Calculated properties

Crystal  Symmetry  Functional  Enthalpy of formation [eV/atom]
Ba2CdH6  I4/mmm  SevenNet-l3i5 (machine-learned potential)  -0.3